When the (100) surface of B19 TiPd (space group Pmma) (11.3 Å film) is calculated with HSE, the work function is 4.03 eV. When the (11$\bar{2}$0) face of HfZrC (space group P3m1) (slab thickness = 6.5 Å) is calculated with r2SCAN+SOC, the work function is 3.19 eV. We ran r2SCAN+SOC on the (10-10) surface of Y6GaSn2 (space group P-62m) (14.2 Å film) and found that its work function is 2.95 eV. When the (10$\bar{1}$0) face of Sc$_{2}$AsTe (space group R$\bar{3}$m) (slab thickness = 11.3 Å) is calculated with r2SCAN+rVV10, the work function is 3.65 eV. When the (100) face of CuSn$_{4}$ (space group P4/nbm) (slab thickness = 6.3 Å) is calculated with HSE (remark: doubtful), the work function is 4.16 eV. We ran r²SCAN on the (11$\bar{2}$0) face of Ti$_{2}$PtCuAl$_{2}$ (space group P$\bar{6}$m2) (slab thickness = 8.7 Å) and found that its work function is 4.72 eV. When the (001) face of Mg$_{8}$PdAu$_{2}$ (space group Immm) (slab thickness = 18.7 Å) is calculated with v2-sregTM, the work function is 3.90 eV. We ran LDA on the (100) face of V$_{2}$Sn (space group I4/mmm) (slab thickness = 6.5 Å) and found that its work function is 4.11 eV. We ran r2SCAN+rVV10 on the (110) face of ordered W$_{0.5}$Mo$_{0.5}$Al (space group P4mm) (slab thickness = 6.8 Å) and found that its work function is 4.67 eV. When the (110) face of ScZrRuIn (space group P4mm) (slab thickness = 6.8 Å) is calculated with r²SCAN, the work function is 4.09 eV. We ran GGA-PBEsol on the (001) face of AgCu (space group P2$_{1}$/m) (slab thickness = 6.0 Å) (remark: doubtful) and found that its work function is 4.52 eV. We ran HSE on the (001) surface of CaMgPd (space group Pnma) (12.6 Å film) and found that its work function is 2.81 eV. When the (001) face of LaPdIn$_{2}$ (space group Cmcm) (slab thickness = 7.5 Å) is calculated with mBEEF, the work function is 3.92 eV. When the (0001) surface of Tb2O3 (space group P-3m1) (5.8 Å film) is calculated with r²SCAN (remark: doubtful: the cells may be in different spin or electronic states, so their differences needn't come from the stated change), the work function is 3.56 eV. Measurements on Tb2O3 (Ia-3) find a work function of 2.1 eV (apparent, from Richardson plot, thermionic emission). We ran r2SCAN+SOC on the (010) surface of ZrInSb2 (space group Amm2) (7.9 Å film) and found that its work function is 4.42 eV. We ran HSEsol on a (10-11) film of MgPd$_{6}$Ga$_{8}$ (with a thickness of about 12 Å, orientation given in the ordered crystal's own axes) and found that its work function is 4.54 eV. When the (110) face of Sc$_{4}$CoNi$_{3}$ (space group P4/mmm) (slab thickness = 6.6 Å) is calculated with HSE (remark: doubtful), the work function is 3.74 eV. We ran GGA-PBEsol on the (11$\bar{2}$0) face of KRuTeO$_{6}$ (space group P312) (slab thickness = 7.8 Å) (remark: not the ground state; doubtful) and found that its work function is 5.79 eV. We ran r²SCAN on the (110) face of Y$_{3}$ScAg$_{2}$ (space group P4/mmm) (slab thickness = 5.0 Å) and found that its work function is 3.02 eV. We ran BEEF-vdW on the (110) face of Sc$_{2}$NO (space group C2/c) (slab thickness = 9.5 Å) and found that its work function is 3.53 eV. When the (11$\bar{2}$0) face of NiAgCu$_{4}$Al$_{2}$ (space group R3m) (slab thickness = 6.2 Å) is calculated with GGA-PBEsol, the work function is 4.75 eV. We ran GGA-PBEsol on the (100) face of BaZnAl$_{3}$ (space group I$\bar{4}$m2) (slab thickness = 6.7 Å) and found that its work function is 3.47 eV. We ran rev-vdW-DF2 on the (110) face of Cs$_{2}$TaBr$_{6}$ (space group Fm$\bar{3}$m) (slab thickness = 11.3 Å) and found that its work function is 3.95 eV. We ran r²SCAN on the (010) surface of Pt5Pd4 (space group Immm) (4.1 Å film) and found that its work function is 5.07 eV.